With RPBE, we obtain for LiBa4Ga5Se12 (P-421c) a formation energy from the elements of -1.2 eV per atom. Calculations on La2ZrS5 (Pnma, No. 62) with r²SCANh yield a formation energy from the elements of -2.4 eV per atom. With GGA-PBEsol, we obtain for rutile SnO2 (P4_2/mnm, No. 136) a formation energy from the elements of -1.7 eV per atom. Experiment gives it a formation enthalpy of -580 kJ/mol (rutile). With optB86b-vdW, we obtain for Co2B (I4/mcm, No. 140) a formation energy from the elements of -0.2 eV per atom. Calculations on B6P (R-3m) with r²SCAN+D3 yield a formation energy from the elements of -0.3 eV per atom. Experiment gives B6P (R-3m) a formation enthalpy of -129.7 kJ/mol (298 K, from white phosphorus; uncertainty up to 25 kcal/mol; assumed Debye temperature used, vapour equilibrium). With PBE+D3, we obtain for B35 FeGe a formation energy from the elements of -0.2 eV per atom. Calculations on OsTe2 (Pa-3, No. 205) with HSE06 yield a formation energy from the elements of -0.3 eV per atom. Calculations on spinel CdSc2S4 with PBE0 yield a formation energy from the elements of -1.8 eV per atom.